Calculated properties

DFT-r2SCAN predicts that ordered AuIn$_{0.5}$Ga$_{0.5}$ (space group P6$_3$/mmc, #194) has a shear modulus μ of 8 GPa and an E of 24 GPa. DFT-PBE predicts that La$_3$B$_{12}$O$_2$ (space group I4/mmm, #139) has a shear modulus μ of 59 GPa and an E of 157 GPa. r2SCAN+U predicts that CeLuPaO$_6$ (space group Imm2, #44) has a shear modulus μ of 86 GPa and an E of 228 GPa. DFT-PBE predicts that LiSiBO4 (space group I-4) has a shear modulus μ of 64 GPa and an E of 154 GPa.